Calculations on CuMg (P4mm, tetragonal) with r²SCAN (remark: doubtful) yield an average DOS within approximately ±0.2 eV of the Fermi level of 0.312 states/eV per atom.